DFT results

OFR2 gives orthorhombic AgInTeSe (space group I2_12_12_1) an alloy formation enthalpy from the I-42d parent compounds AgInTe2 and AgInSe2 of 10.76 meV per atom.